Computed values

r2SCAN+rVV10 run on H-adsorbed Ge(100) (θ = 4.7 H/nm², clean starting surface: p(2×2), buckled dimers), 1.28 nm^2 surface supercell (remark: from a provisional projection) finished: mean ICOHP of the intact back bonds to Ge before the modification (surface Ge bonded to 1 H of the added atoms) = -4.86 eV, mean ICOHP of the intact back bonds to Ge after the modification (surface Ge bonded to 1 H of the added atoms) = -5.06 eV
r2SCAN+rVV10 run on Cl/Si0.5Ge0.5(100)-(2×1) (one Cl per dimer atom) + 13.1 O(ads) per nm², 1.23 nm^2 surface supercell (remark: a rebuilt layer, which a real surface needn't reach; from a provisional projection; one random arrangement of the alloy) finished: mean ICOHP of the intact back bonds to Ge before the modification (surface Ge bonded to 2 O of the added atoms) = -5.09 eV, mean ICOHP of the intact back bonds to Ge after the modification (surface Ge bonded to 2 O of the added atoms) = -5.21 eV